First-principles data

2H-molybdenum(IV) sulfide, Mo 3d level, reference: molybdenum, in space group 229; DFT (r2SCAN); binding energy from the valence band top: 228.69 eV; binding energy shift: 0.79 eV; initial state part of the shift: 0.52 eV; screening part of the shift: 0.27 eV
ordered Ge0.125Si0.875O2 in No. 152, Si 2p3/2 level; hybrid DFT (HSE06); binding energy from the valence band top: 98.76 eV
Li2TaNbO6 in No. 146, Ta 4f level, reference: tantalum, in space group 229; DFT (r2SCAN); binding energy from the valence band top: 23.12 eV; binding energy shift: 1.52 eV; initial state part of the shift: -0.34 eV; screening part of the shift: 1.86 eV
LN-type zinc metatitanate, Ti 2p level, reference: titanium, in space group 194; DFT (r2SCAN); binding energy from the valence band top: 455.31 eV; binding energy shift: 1.51 eV; initial state part of the shift: -0.21 eV; screening part of the shift: 1.72 eV
CaSn(BO3)2 in No. 148, O 1s level; hybrid DFT (HSE06); binding energy from the valence band top: 527.32 eV
rhombohedral lanthanum oxide fluoride, O 1s level; hybrid DFT (HSE06); binding energy from the valence band top: 525.89 eV
Sr3P2F in No. 15, F 1s level; hybrid DFT (HSE06); binding energy from the valence band top: 683.68 eV
Cu2CdGeSe2S2 in No. 5, Cd 3d level, reference: cadmium, in space group 194; DFT (r2SCAN); binding energy from the valence band top: 405.20 eV; binding energy shift: 0.00 eV; initial state part of the shift: -0.86 eV; screening part of the shift: 0.85 eV
B20 RuGe, Ge 3d5/2 level; hybrid DFT (HSE06); binding energy from the valence band top: 28.95 eV
lanthanum monosilicate in No. 14, O 1s level; hybrid DFT (HSE06); binding energy from the valence band top: 526.74 eV
Cu2CdSiSe2S2 in No. 5, Cd 3d level, reference: cadmium, in space group 194; DFT (r2SCAN); binding energy from the valence band top: 405.27 eV; binding energy shift: 0.07 eV; initial state part of the shift: -0.86 eV; screening part of the shift: 0.93 eV
aluminium thiophosphate in No. 112, S 2p3/2 level; hybrid DFT (HSE06); binding energy from the valence band top: 160.75 eV